First-principles data

r2SCAN meta-GGA predicts that ThCoIn (Pnma) (spin-paired calculation) has a volume of 21.0 Å^3/atom.